DFT results

According to PBE+D3(BJ), S1 Se3 Ta1 W1 (space group P3m1) (-3% uniaxial strain along [11-20]) has a density of states N(E) averaged over approximately E<sub>F</sub> ± 0.2 eV of 0.447 states/eV per atom, an energy relative to the unstrained structure of 10.67 meV/atom and a σ<sub>uniaxial</sub> (tensile > 0) of -5.923 GPa.